First-principles data

Crystal; Symmetry; System; Theory; Remark; Result
cubic diamond (C); -; substitutional Hg impurity, charge 0, spin 1, about C2v symmetry, nucleus: C with 4 C at 1.50 to 1.57 Å, 1.5 Å from the atom with the most spin, mean of 2 alike; DD-PBE0 on HSE06 geometries; -; "¹³C Fermi contact term a -6.98 MHz; ¹³C anisotropic hyperfine parameter b (A∥ = a + 2b) 0.79 MHz; Voronoi spin population of the atom 0.009 electrons"
CdTe; F4̄3m; uniaxial strain ⊥ (110), zero transverse strain; r2SCAN; -; "volumetric strain at a tensile strain of 1.2% 1.2 %; volumetric strain at a tensile strain of 3% 3.0 %; volumetric strain at a tensile strain of 6% 6.0 %; volumetric strain at a tensile strain of 9% 9.0 %; volumetric strain at a tensile strain of 12% 12.0 %; volumetric strain at a tensile strain of 15% 15.0 %"
Ta(110) surface, no adsorbates or surface termination groups; -; "reaction Cl* + AlMe2* → AlMe2Cl (ligand's removal by a reducing agent's fragment; following AlMe2Cl → AlMe2* + Cl*; the grafted Al is bonded to four Ta of the surface), 1.23 nm² supercell"; r2SCAN+rVV10; "not checked against measurements; the starting surface has a lower form"; net reaction energy to the desorbed, separated products 3.29 eV
amorphous GaZnO_x (Ga/Zn = 2/1); -; "Ga atom (neighbours O at 1.83, 1.86, 1.87 and 1.88 Å; nearest metal Zn at 3.02 Å; 4.62 Å from the defect) at an O vacancy (charge +1; the missing O was bonded to 2 Ga and 1 Zn; nearest metals Ga at 1.9 Å, Zn at 2.5 Å, Zn at 2.9 Å, Ga at 3.2 Å and Ga at 3.5 Å)"; r2SCAN; "not checked against measurements; a learned potential made the glass; this method's Ga and In couplings were 30 to 70% too small in two measured radicals; the isotropic part lacks core polarization; this form is never the stable one in HSE06"; "a_iso for ⁶⁹Ga 261 MHz; principal value of A(⁶⁹Ga) with the smallest magnitude 253 MHz; ⁶⁹Ga hyperfine principal value (intermediate in magnitude) 253 MHz; principal value of A(⁶⁹Ga) with the largest magnitude 275 MHz"